formula; space group; functional; result
Ac4PdO7; C2/m; DFT (r2SCAN); "electrons per atom (filled shells, O 2p) 4.7; band centre from the valence band top (filled shells, O 2p) -1.92 eV"
C₁₂H₁₄N₂O₈S₂; P2₁/c; r2SCAN+rVV10; "nearest neighbours (C–H) 1.08 Å; nearest neighbours (C–N) 1.35 Å; nearest neighbours (O–S) 1.45 Å; nearest neighbours (O–O) 1.48 Å"
NaCu(SO₄)F; C2/c; r2SCAN+U; "largest spin moment within a sphere 0.77 μB; mean spin splitting in the top 1 eV of filled states 0.042 eV; mean spin splitting in the bottom 1 eV of empty states 0.015 eV; best other order less best altermagnet 0.1 meV per magnetic atom"
La-Ni-Al compound La₂Ni₉Al; Cmmm; r2SCAN + SOC; "magnetic anisotropy constant 0.12 MJ/m³; magnetic anisotropy energy 0.041 meV per magnetic atom; spin magnetisation 0.12 T"